interstitial O at the Σ27 35.4° asymmetric GB (1 -4 1)/(-11 -4 5) in fcc Cu, site ranked 48 of 91 by stability with a machine-learned interatomic potential (1 = most stable), 1.23 solute atoms/nm²; PBEsol + Landauer transport (remark: the same calculation in r2SCAN missed its lab check on pure metals' clean boundaries); specific resistance added to the clean boundary's 0.153 fΩ m²; specific resistance 0.321 fΩ m²; mean electron reflection probability 26.6 %; Landauer conductance per area 0.8314 ×10¹⁵ S/m²
B solute at the Σ5(001) twist GB in bcc Mo, interstitial solute, 1.01×10¹⁴ atoms/cm²; PBEsol + Landauer transport (remark: the same calculation in r2SCAN missed its lab check on pure metals' clean boundaries; may not be converged); specific resistance added to the clean boundary's 0.020 fΩ m²; specific resistance 1.09 fΩ m²; mean electron reflection probability 58.1 %; Landauer conductance per area 0.5338 ×10¹⁵ S/m²